Q: What does hybrid DFT (HSE06) give for the (10-10) surface of Sc2Co3Ga [P63/mmc] (4.3 Å film)?
A: The D(E) averaged from about 0.2 eV below to about 0.2 eV above E_F is 0.394 states/eV per atom, the near-E_F spin polarization is -18.40 % and the largest atomic spin magnetic moment is 1.983 μB.

Task: estimate the DFT (r2SCAN) result for Ca4Se3 [R-3m].
Answer: D(E) averaged from about 0.2 eV below to about 0.2 eV above E_F 0.138 states/eV per atom

Task: estimate the DFT (r2SCAN) result for the (010) surface of VNi2Ge [P21/m] (7.6 Å film).
Answer: D(E) averaged from about 0.2 eV below to about 0.2 eV above E_F 0.745 states/eV per atom

Q: What does HISS give for a tetragonal IrZn8(100) slab [I4/mmm] (film 8.1 angstroms in thickness)?
A: The D(E) averaged from about 0.2 eV below to about 0.2 eV above E_F is 0.254 states/eV per atom.

Q: What does MS0 give for the (010) surface of Ca3YHf2As6 [C2/m] (17.8 Å film)?
A: The D(E) averaged from about 0.2 eV below to about 0.2 eV above E_F is 0.317 states/eV per atom.

Q: What does hybrid DFT (HSE06) give for a rhombohedral HfMgSc2(10-10) slab [R-3m] (film 4.6 angstroms in thickness)?
A: The D(E) averaged from about 0.2 eV below to about 0.2 eV above E_F is 1.096 states/eV per atom.

Q: What does hybrid DFT (HSE06) give for a (10-10) film of LaScPd2Ga2 (about 12 Å thick)?
A: The D(E) averaged from about 0.2 eV below to about 0.2 eV above E_F is 0.537 states/eV per atom.

Task: estimate the DFT (r2SCAN) result for a tetragonal CoFe7(100) slab [I4/mmm] (film 7.9 angstroms in thickness).
Answer: D(E) averaged from about 0.2 eV below to about 0.2 eV above E_F 0.750 states/eV per atom, near-E_F spin polarization -71.50 % and largest atomic spin magnetic moment 3.014 μB

Task: estimate the DFT-PBEsol result for a cubic CaPt2Y(110) slab [Fm-3m] (film 4.9 angstroms in thickness) (remark: doubtful).
Answer: D(E) averaged from about 0.2 eV below to about 0.2 eV above E_F 0.689 states/eV per atom

Task: estimate the SOGGA result for a tetragonal BaCaZn(110) slab [P4/mmm] (film 8.2 angstroms in thickness) (remark: doubtful).
Answer: D(E) averaged from about 0.2 eV below to about 0.2 eV above E_F 1.103 states/eV per atom

Q: What does hybrid DFT (HSE06) give for a tetragonal Co5GeSi4(110) slab [P4/m] (film 4.5 angstroms in thickness)?
A: The D(E) averaged from about 0.2 eV below to about 0.2 eV above E_F is 0.424 states/eV per atom.

Task: estimate the MS-B86bl result for a tetragonal GePdPt(100) slab [P4/nmm] (film 5.7 angstroms in thickness) (remark: doubtful).
Answer: D(E) averaged from about 0.2 eV below to about 0.2 eV above E_F 0.436 states/eV per atom

Task: estimate the TASK result for hexagonal BaIrO3 [P63mc].
Answer: D(E) averaged from about 0.2 eV below to about 0.2 eV above E_F 0.510 states/eV per atom

Task: estimate the DFT (r2SCAN) result for the (110) surface of MoMn2Ga [Fm-3m] (8.2 Å film) (remark: doubtful).
Answer: D(E) averaged from about 0.2 eV below to about 0.2 eV above E_F 0.556 states/eV per atom, near-E_F spin polarization 10.64 % and largest atomic spin magnetic moment 3.884 μB

Task: estimate the r2SCAN+SOC result for the (100) surface of TaNb2Mo5 [I4/mmm] (9.0 Å film).
Answer: D(E) averaged from about 0.2 eV below to about 0.2 eV above E_F 0.733 states/eV per atom

Q: What does HSE06+D3(BJ) give for an ultrathin sheet of monoclinic Mo3S10Ta2 [Cm] (layer count 2)?
A: The D(E) averaged from about 0.2 eV below to about 0.2 eV above E_F is 0.224 states/eV per atom.